{"compound": "Sc4SnC2Bi", "space_group": "P-6m2", "method": "DFT (r2SCAN)", "imaginary part of the dielectric constant due to interband transitions at 0.5 eV": 10, "imaginary part of the dielectric constant due to interband transitions at 0.75 eV": 31, "imaginary part of the dielectric constant due to interband transitions at 1 eV": 24, "imaginary part of the dielectric constant due to interband transitions at 1.25 eV": 23, "imaginary part of the dielectric constant due to interband transitions at 1.5 eV": 15, "imaginary part of the dielectric constant due to interband transitions at 2 eV": 18}
{"compound": "triclinic C17H12BrClN2O", "space_group": "P-1", "method": "r2SCAN+rVV10", "ΔEf [eV atom⁻¹]": -0.03}
{"compound": "orthorhombic Sr2PdZn2", "space_group": "Amm2", "method": "DFT (r2SCAN)", "σ_abs/V for a small spherical nanoparticle in water at λ = 400–700 nm [μm²/μm³]": 32, "σ_abs/V for a small spherical nanoparticle in water at λ = 700–1350 nm [μm²/μm³]": 7.2}
{"compound": "monoclinic barium selenite", "space_group": "P21/c", "method": "DFT (r2SCAN)", "electric field gradient Vzz at Ba [×10²¹ V/m²]": -8.29, "η of the EFG at Ba": 0.69, "Ba quadrupolar coupling constant CQ (absolute value) [MHz]": 47.3, "highest NQR transition frequency for Ba [MHz]": 25.5, "electric field gradient Vzz at Se [×10²¹ V/m²]": -34.4, "η of the EFG at Se": 0.08}